Computed values

tetragonal KLaTi2O6 (space group No. 123) by MACE-MPA-0 (machine-learned potential) => shear modulus (Hill average) 98.07 GPa, Young's modulus (Hill average) 249.2 GPa, elastic constant C11 307.5 GPa, elastic constant C12 103.9 GPa, elastic constant C13 122.2 GPa, elastic constant C33 320.4 GPa
monoclinic Fe3Ni (space group No. 10), under uniaxial strain of +1% in the [100] direction by MS1 => computed band gap 0.00 eV
hexagonal MgSnSeTe (space group No. 186) by LC-ωPBE => computed smallest direct gap 5.681 eV
orthorhombic CV2 (space group No. 60), under uniaxial strain of +2% in the [100] direction by GGA-PBEsol => computed band gap 0.00 eV [observed: unstrained VC0.5 (alloy, orthorhombic, Pbcn): band gap 0 eV (a metal, no gap)]
monoclinic Mo16AgAu (space group No. 12), under uniaxial strain of +0.8% in the [100] direction by HSE => density of states within about 0.4 eV of the Fermi level 0.662 states/eV per atom
monoclinic Ga6AlN2As5 (space group No. 8) by GFN1-xTB (tight binding) => volume 20.0 Å³ per atom
MgInH5 (space group Immm) by HSE => onset of strong absorption (10 per μm) 4.255 eV, reflectance at 589 nm 11.87 %, refractive index at 589 nm 2.051, extinction coefficient at 589 nm 0.000, refractive index at 193 nm 2.298, extinction coefficient at 193 nm 1.329
Pb3Zn2Te5 (space group Cm) by r²SCAN => mean electron effective mass 0.25 electron masses